Computed values

ordered W0.5Mo0.5S2(100) surface (Pc) by band alignment (HSE06, as a correction to r2SCAN+rVV10) → HSE06 minimum band offset relative to rutile TiO2 -2.75 eV, VBO relative to rutile TiO2 (HSE06, positive for a VBM below that of the rutile) -2.75 eV, ΔEc vs rutile TiO2 (HSE06, most stable face) 0.84 eV